Calculated properties

1. CsErS2 (R-3m), -1.2% biaxial strain in the (0001) plane: DFT (r2SCAN) magnetization M 0.75 μB/atom
2. Ca3N2 (P-3m1): optB88-vdW atomic volume 17.3 A^3/atom
3. Ni2SnO4 (Fd-3m), at the lattice parameters of Ni2GeO4: PBEsol+U largest atomic spin magnetic moment 1.769 Bohr magnetons
4. TiAl3-type TaPt3: hybrid DFT (HSE06) bulk modulus B0 293 GPa
5. InAlGa3PAs4 (Cm): PBEsol0 atomic volume 22.8 A^3/atom
6. WPt (Pmma): DFT-PBEsol (remark: doubtful: the average over energy may be far from the value at the Fermi level itself, and can even change the other way) near-Fermi-level density of states (DOS, window half-width ≈ 0.2 eV) 0.651 states/eV per atom
7. CsKNaSb (P-3m1), -3% uniaxial strain along [11-20]: PET-OMat-S (machine-learned potential) atomic volume 43.2 A^3/atom
8. calcium tellurate (CaTeO4) (P2/c), at the lattice parameters of CaWO4: GAM average high-frequency dielectric constant 3.675, directionally averaged long-wavelength refractive index 1.917
9. Pd2Zn3 (R-3m): r2SCAN+SOC atomic volume 14.0 A^3/atom
10. Ca3AlO (Pm-3m), -0.5% [110] uniaxial strain: DFT (LDA) near-Fermi-level density of states (DOS, window half-width ≈ 0.2 eV) 0.741 states/eV per atom
11. Al5AsSb4 (Cm): DFT (r2SCAN) direction-averaged hole mass mh (harmonic mean) 0.224 m_0
12. GaAl3PSb3 (Pm): hybrid DFT (HSE06) calculated band gap Eg 1.20 eV
13. lead(II) oxide (PbO) (P63/mmc), at the lattice parameters of BaO: optB88-vdW (remark: doubtful: the result may have an error that comes from the set-up or the analysis) lowest optical-branch frequency at the BZ center (negative for an imaginary mode) -230.5 1/cm
14. NbCo2Pt (Fm-3m): optB88-vdW atomic volume 13.5 A^3/atom
15. RuO4 (I-42m): rVV10 lowest optical-branch frequency at the BZ center (negative for an imaginary mode) 92.82 1/cm
16. MgScTi2N (P4/mmm): PET-MAD-S 1.6 (machine-learned potential) C44 71.47 GPa, polycrystalline Poisson's ratio ν (Hill average) 0.281, polycrystalline longitudinal sound velocity 7.199 km s⁻¹, shear sound speed (polycrystalline) 3.976 km s⁻¹, ΘD (elastic) 526.0 K
17. PbSi4C2Ge3 (Imm2): DFT (r2SCAN) calculated band gap Eg 0.00 eV
18. Cu2Al2Te2SeS (P1): hybrid DFT (HSE06) ρ 4.793 g/cm^3, mean NN distance 2.397 Å, unit cell dimension a 5.778 Å, cell parameter along the b axis 5.773 Å, c-axis length 6.930 Å, average nearest-neighbor distance around S (CN = 4) 2.315 Å
19. GaAl2P3 (I-4m2), at 0.5 GPa: PET-OMat-S (machine-learned potential) mean phonon thermal conductivity κph at a temperature of 300 K 41.76 W/m-K, basal-plane (⊥ c) lattice thermal conductivity at room temperature 46.84 W/m-K, direction-averaged lattice contribution to the thermal conductivity at room temperature with every element isotopically pure 42.68 W/m-K
20. Na2MoBr6 (R-3), -4.5% uniaxial strain along [11-20], other dimensions held: DFT (r2SCAN) magnetization M 0.22 μB/atom
21. Ta3Nb3As3Sb2P (C2), at 6 GPa: HISS calculated band gap Eg 0.00 eV
22. Nb6PdGa (Pm-3): DFT-PBEsol bulk modulus B0 189 GPa
23. Mg2HgO3 (I4/mmm): DFT (r2SCAN) near-Fermi-level density of states (DOS, window half-width ≈ 0.2 eV) 0.042 states/eV per atom
24. TaNb5 (Cmmm): DFT (r2SCAN) ΘD (elastic) 248.8 K